Simulation summary

| compound | system | method | remark | result |
|---|---|---|---|---|
| tetragonal SrTiO$_3$(001) (clean, SrO-terminated) | etch step *Sr + *OH + HCl(g) → *Sr-Cl + H2O(g) (HCl turning OH into H2O, with its Cl going to Sr; once the site has reacted with 1 HCl), 1.21 nm² cell | r2SCAN+rVV10 | the saddle covers only a later part of the step | r(Sr-Cl) at the TS, bond formed 3.11 angstrom; r(O-H) at the TS, bond formed 2.05 angstrom; r(Cl-H) at the TS, bond broken 1.31 angstrom; r(O-Ti) at the TS, bond broken 2.30 angstrom; r‡(O-Sr), shorter of two cleaved bonds 2.57 angstrom; O-Sr distance at the transition state, a bond that the reaction breaks, longer of two 2.57 angstrom |
| (0001) surface of β-Si$_3$N$_4$ with NH$_2$ and NH coverages of 6.0 and 6.0 nm⁻² | Cl atom (in ClH4HfN2; bonded to Hf; accepting an H bond from N) of the adsorbed product of the step N-HfCl2(NH2)* + NH3 → N-HfCl(NH2)2* + HCl (earlier: HfCl4 binds at N-H and loses Cl as HCl, then NH3 replaces the grafted group's Cl with NH2, releasing HCl), coverage 0.67 per nm² | HSE06 ΔSCF on r2SCAN+rVV10 geometries | its lab check passed, but had no case like this; the product may have lower forms | Cl 2p3/2 XPS binding energy referred to the vacuum level of the surface before adsorption and calibrated to a single measured peak 201.64 eV |
| amorphous indium-gallium oxide (1:1 In:Ga) | O atom (bonded to 4 In at 2.12 to 2.35 Å), defect-free, quenched sample 1 | r2SCAN with semicore states | such values missed their lab check; a learned potential made the glass; the sign means little, as η is near 1 | C_Q(¹⁷O) 2.48 MHz |
| amorphous HfO$_2$ with a surface OH density of 6.7 nm⁻² | surface Hf atom (bonded to 6 O, and to Cl of the adsorbate; 3.1 Å below the adsorbate-free surface's top heavy atom) beside the adsorbed product of the step O-H* + HfCl4 → O-HfCl3* + HCl, coverage 0.84 per nm² | r2SCAN+rVV10 | one small patch, and a learned potential made the glass; the product may have lower forms | distance from Hf to its nearest bonded O neighbour 2.04 angstrom; maximum Hf–O bond length 2.23 angstrom; bond length between surface Hf and adsorbate Cl 2.88 angstrom |